Computed values

We ran r²SCAN+rVV10 on Ba2CaIn2P4 (C2/m) and found that its average phonon frequency of the Ba atoms is 79 1/cm, its average phonon frequency of the Ca atoms is 173 1/cm, its average phonon frequency of the In atoms is 118 1/cm and its average phonon frequency of the P atoms is 226 1/cm.

We ran HSE06 + spin-orbit coupling on negative charge carriers (e⁻) in SrMgB2O5 (P21/c) and found that its Seebeck coefficient S at T = 900 K and doping concentration 1e+18 cm⁻³ is -546 μV K⁻¹, its Seebeck coefficient S at T = 900 K and doping concentration 1e+19 cm⁻³ is -349 μV K⁻¹ and its Seebeck coefficient S at T = 900 K and doping concentration 1e+20 cm⁻³ is -165 μV K⁻¹.

When LiVPO4 (Cmcm) is calculated with r²SCAN+U, the Li root mean square displacement (1D RMSD) at 0 K is 0.087 Å, the V root mean square displacement (1D RMSD) at 0 K is 0.039 Å, the P root mean square displacement (1D RMSD) at 0 K is 0.038 Å and the O root mean square displacement (1D RMSD) at 0 K is 0.055 Å.

When ZnMn(CO3)2 (R-3) (evaluated at temperature T = 600 K) is calculated with r²SCAN+U, the 100 × F_cubic/F_harmonic at classical thermal displacements is 17, the 100 × τ_4ph⁻¹/τ_total⁻¹ for heat-carrying modes is 17 and the percent of lattice heat conduction due to interband phonon tunneling is 19.

When NaBa3NbO6 (R-3c) (evaluated at temperature T = 600 K) is calculated with r2SCAN meta-GGA, the phonon thermal conductivity in the a direction inside one 100 nm grain is 1.4 W/m-K, the single-grain lattice thermal conductivity κ_l (b axis, 100 nm grain) is 1.4 W/m-K and the lattice thermal conductivity κ_L of an individual 100 nm crystallite along the c axis is 1.6 W/m-K.

When BaRuO5 (R-3c) is calculated with r2SCAN meta-GGA, the electronic dielectric constant is 4.34, the ε_ion is 6.02, the refractive index (RI) is 2.08, the birefringence is 0.199, the normal-incidence reflectivity from ε_∞ is 0.123 and the optical polarizability is 14.6 Å³ per formula unit.

When jadeite (NaAlSi2O6) (C2/c) is calculated with r2SCAN meta-GGA, the Si–O nearest-neighbor distance is 1.59 Å, the Al–O nearest-neighbor distance is 1.85 Å and the Na–O nearest-neighbor distance is 2.36 Å.

When YNbPd2Sn2 (Pmn21) is calculated with HSE06 + spin-orbit coupling, the undoped electrical conductivity over relaxation time at 300 K is 5e-05 ×10¹⁸ per Ω m s, the undoped electrical conductivity over relaxation time at 600 K is 0.033 ×10¹⁸ per Ω m s and the undoped electrical conductivity over relaxation time at 900 K is 0.38 ×10¹⁸ per Ω m s.

We ran r2SCAN meta-GGA on SrTi(BO3)2 (R-3) (at 300 K) and found that its κ_L along a is 6.5 W/m-K, its κ_L along b is 6.5 W/m-K and its κ_L along c is 3.4 W/m-K.

When SrZnHf2N4 (Cmcm) is calculated with HSE06 + spin-orbit coupling, the thermopower of the undoped material at 900 K assuming DOS-proportional scattering is -734 μV K⁻¹.

When Ba2PtZrO6 (Fm-3m) is calculated with r2SCAN meta-GGA, the Ba root mean square displacement (1D RMSD) at 0 K is 0.035 Å, the Pt root mean square displacement (1D RMSD) at 0 K is 0.023 Å, the Zr root mean square displacement (1D RMSD) at 0 K is 0.031 Å and the O root mean square displacement (1D RMSD) at 0 K is 0.057 Å.

We ran r2SCAN meta-GGA on RbBe2PH2 (Cmcm) (at 600 K) and found that its phonon frequency at 50% of cumulative κ_lat (grain size 100 nm) is 167 1/cm and its phonon frequency at 90% of cumulative κ_lat (grain size 100 nm) is 570 1/cm.

When BiMgO(PO4) (P21/c) is calculated with r2SCAN meta-GGA, the Bi root mean square displacement (1D RMSD) at 0 K is 0.031 Å, the Mg root mean square displacement (1D RMSD) at 0 K is 0.050 Å, the P root mean square displacement (1D RMSD) at 0 K is 0.040 Å and the O root mean square displacement (1D RMSD) at 0 K is 0.058 Å.

When ScF3 (Pm-3m) is calculated with r2SCAN meta-GGA, the largest linear electro-optic coefficient is 0.00 pm/V, the maximum n³r is 0.00 pm/V and the max. EO figure of merit n³r/ε_r (ε_r parallel to the field) is 0.00 pm/V.

We ran r2SCAN meta-GGA on WZ AlAs and found that its static dielectric constant is 10.2. In the lab, AlAs (zincblende, F-43m) shows a static permittivity of 10.1 (298 K).

We ran r²SCAN + spin-orbit coupling on positive charge carriers (holes) in Cu2MgSn3S8 (R-3m) (remark: The undoped crystal's own electrons and holes change the coefficient by 10 μV/K or more up to 10¹⁸ per cm³ at 600 K and up to 10¹⁹ at 900 K, and the second set's often at heavier doping and lower temperature too. Those values, of which some even have their sign reversed, hang on the gap, and on giving electrons and holes the same relaxation time. r2SCAN usually makes a gap too narrow. HSE06 gives these bands a gap of 1.40 eV) and found that its Seebeck coefficient S at T = 900 K and doping concentration 1e+18 cm⁻³ is -204 μV K⁻¹, its Seebeck coefficient S at T = 900 K and doping concentration 1e+19 cm⁻³ is 362 μV K⁻¹, its Seebeck coefficient S at T = 900 K and doping concentration 1e+20 cm⁻³ is 406 μV K⁻¹ and its Seebeck coefficient S at T = 900 K and doping concentration 1e+21 cm⁻³ is 211 μV K⁻¹.